Simulation summary

Calculations on monoclinic SnH₄ (C2/c, no. 15) with r2SCAN+D3(BJ) yield a lowest ω_opt(Γ) (< 0 if imaginary) of 24.78 cm^-1.